Ta2NbN3 (P-62c) was studied in GGA-PBEsol, where its calculated band gap equals 0.00 eV.

A (11-20) slab of ordered Mg0.5Zn0.5S0.5Se0.5 (P3m1, No. 156) (4.1 Å film) was studied in GGA-PBE, where its calculated band gap equals 3.07 eV.

A 2D slab of ordered In0.5Ga0.5S0.5Se0.5 (R3m, No. 160) (1 layer) was studied in HSE, where its calculated band gap equals 2.80 eV.

Within RPBE, the (0001) surface of β-Si3N4 (P63/m) (4.4 Å film) is found to have a calculated band gap of 1.25 eV. Experiment gives bulk Si3N4 (amorphous) a band gap of 5.0 eV (approximate value).

Within HSE06@PBE, a (11-20) slab of ordered Mg0.5Zn0.5O (P3m1, No. 156) (6.5 Å film) is found to have a calculated band gap of 4.00 eV. Experimentally, Mg0.5Zn0.5O (alloy) has a band gap of 4.5 eV (film, metastable solid solution).

Within HSE06@PBE, a 2D slab of ordered W0.5Mo0.5STe (Cm, No. 8) (2 layers) is found to have a calculated band gap of 1.39 eV.

Within r²SCAN+rVV10, InTeI (P21/c, No. 14) is found to have a calculated band gap of 1.32 eV.

Within r²SCAN, a (100) slab of hafnium silicon selenide (P4/nmm, No. 129) (7.1 Å film) is found to have a calculated band gap of 0.29 eV.

Within LDA, Mg2CdZn3O6 (R3, No. 146) is found to have a calculated band gap of 1.22 eV.

Within GGA-PBE, a (111) slab of fluorite-type AuIn2 (3.8 Å film) is found to have a calculated band gap of 0.00 eV. As measured, bulk AuIn2 (Fm-3m) has a band gap of 0 eV (a metal, no gap).

GeHf2SnO8 (P-4m2) was studied in HSE06@PBE, where its calculated band gap equals 5.71 eV.

A 2D slab of HfPt2Se6 (C2/m, No. 12) (1 layer) was studied in HSE06@PBE, where its calculated band gap equals 1.23 eV.